1. GeBiSbSe4, two-dimensional crystal, two layers, turned 180°, Se over Se: rev-vdW-DF2 theoretical band gap 0.00 eV
2. InTe, two-dimensional crystal, two layers, turned 180°, Te over Te: PBE+D3 theoretical band gap 1.26 eV
3. monoclinic PtPdTe2Se2 (P2, monoclinic), 2 + 2 superlattice: PBEsol theoretical band gap 0.00 eV
4. Hf2N2IBr, two-dimensional crystal: HSE06@PBE theoretical band gap 1.94 eV